- cristobalite-like GeSe2 (space group I-42d), point defect Ti_i: HSE (remark: a lower state may be missing; a charge may not be stable; a further charge may be stable; this method missed its lab check) highest stable charge 3 e
- MgAl2O4 spinel (space group Fd-3m), interstitial Au: DD-RSH-CAM (remark: a lower state may be missing; the carriers may be the host's own; a charge may not be stable; a further charge may be stable; this method missed its lab check) highest stable charge 5 e
- luzonite-type Ga0.75Al0.25As, point defect I_As, an ordered alloy: DD-RSH-CAM (remark: a further charge may be stable) highest stable charge 2 e, lowest stable charge 0.00 e
- ordered Mg0.75Cd0.25Te (space group P-43m), point defect Ru_i, an ordered alloy: DD-RSH-CAM (remark: a lower state may be missing; a charge may not be stable; a further charge may be stable; this method missed its lab check) highest stable charge 3 e, lowest stable charge -1 e
- YAG (Y3Al5O12) (space group Ia-3d), Ag on Al's site, on the 16a site with 6 O neighbours at a mean 1.92 Å: DD-RSH-CAM highest stable charge 2 e, lowest stable charge -2 e
- B-Nb2O5, point defect Y_Nb: r2SCAN with HSE06 band edges (remark: a further charge may be stable) highest stable charge 0.00 e, lowest stable charge -2 e
- rocksalt PbSe, point defect Cu_Pb: r2SCAN+rVV10 with HSE06 band edges (remark: this method missed its lab check) highest stable charge 0.00 e, lowest stable charge -1 e
- ZnTe (space group F-43m), interstitial Mn: DD-RSH-CAM (remark: a lower state may be missing; this method missed its lab check) highest stable charge 2 e
- trigonal NbLiO3, point defect Cd_Li: r2SCAN with HSE06 band edges (remark: a further charge may be stable; this method missed its lab check) highest stable charge 1 e, lowest stable charge 0.00 e
- LiNbO3-type TaLiO3, point defect Pt_Ta: DD-RSH-CAM (remark: a further charge may be stable; the carriers may be the host's own; a charge may not be stable) highest stable charge 3 e
- galena (PbS), point defect Ru_i: r2SCAN+rVV10 with HSE06 band edges (remark: a lower state may be missing; a charge may not be stable; a further charge may be stable; this method missed its lab check) highest stable charge 3 e
- rhombohedral TiBaO3 (space group R3m), point defect Ir_Ba: DD-RSH-CAM (remark: a further charge may be stable; the carriers may be the host's own; a charge may not be stable) highest stable charge 7 e
- ordered Mg0.5Zn0.5Se (space group P-4m2), point defect Li_Zn, an ordered alloy: DD-RSH-CAM (remark: a lower state may be missing; a further charge may be stable; this method missed its lab check) highest stable charge 1 e, lowest stable charge -1 e
- antiferroelectric ZrPbO3, point defect Nb_Pb, on the 4h site with 8 O neighbours at a mean 2.73 Å: HSE (remark: a further charge may be stable) highest stable charge 3 e, lowest stable charge -5 e
- ordered Ga0.75Al0.25P (space group P-43m), point defect B_i, an ordered alloy: DD-RSH-CAM (remark: a lower state may be missing; this method missed its lab check) highest stable charge 3 e, lowest stable charge -1 e
- zincblende BP, point defect Re_B: DD-RSH-CAM (remark: a charge may not be stable) highest stable charge 1 e, lowest stable charge 0.00 e
- diamond-cubic Ge, point defect Ta_Ge: DD-RSH-CAM (remark: a further charge may be stable; this method missed its lab check) highest stable charge 0.00 e
- MgZnO2 (space group Pmc21), Ru on Mg's site, an ordered alloy: DD-RSH-CAM highest stable charge 3 e, lowest stable charge 0.00 e
- InAlP2 (space group P-4m2), As on Al's site: DD-RSH-CAM highest stable charge 2 e, lowest stable charge -1 e
- tetragonal PbTiO3 (space group P4mm), Ba on Ti's site: r2SCAN with HSE06 band edges (remark: a further charge may be stable) highest stable charge 0.00 e, lowest stable charge -2 e
- trigonal YOF, point defect Cd_Y: HSE (remark: a further charge may be stable; not checked against measurements) highest stable charge 1 e
- ordered Ga0.5Al0.5Sb (space group P-4m2), point defect B_i, an ordered alloy: HSE (remark: a lower state may be missing; the guest may have taken a host atom's site; a further charge may be stable; this method missed its lab check) highest stable charge 1 e
- zincblende InSb, point defect Ir_In: HSE (remark: this method missed its lab check) highest stable charge 1 e, lowest stable charge 0.00 e
- Cu2O (space group Pn-3m), Rh on Cu's site: r2SCAN with HSE06 band edges highest stable charge 1 e, lowest stable charge -1 e